Computed values

## amorphous InGaZnO₄ quenched at 3 K/ps, Zn atom (bonded to 5 O; 3.17 Å from the defect) at interstitial H (charge +1; as a hydroxyl; nearest metals Ga at 2.3 Å, Ga at 2.4 Å, In at 2.6 Å, Ga at 3.0 Å and Ga at 3.0 Å)
LAK on r²SCAN geometries results
remark: such values missed their lab check; a learned potential made the glass
⁶⁷Zn NMR quadrupolar coupling parameter C_Q: -21.4 MHz